formula, symmetry, system, functional, result
In₆AgZnAu₄Y₄La₂, Imm2, -, PBEsol, N(E) within ~0.4 eV of E_F 0.475 states/eV per atom
AgCs₂GeBr₅Cl, I4mm, -, HSE06, elastic stiffness c33 33.52 GPa; elastic stiffness c44 11.25 GPa; VRH Poisson's ratio 0.306; longitudinal wave velocity of the polycrystalline aggregate 2.909 km s⁻¹; polycrystalline transverse sound velocity 1.537 km s⁻¹; Debye characteristic temperature from elastic data 160.9 K
Ga₄NAs₃, Cm, "[010], [100] shear strain component = +2.25%", r2SCAN, calculated E_gap 0.00 eV
Mo17O47, P2/m, -, PBEsol, mass density 4.651 g/cm³; average distance from each atom to its closest neighbor 1.864 angstrom; lattice constant a 12.29 angstrom; b-axis length 3.773 angstrom; c-axis lattice parameter 18.80 angstrom; β angle of the conventional unit cell 102.6 deg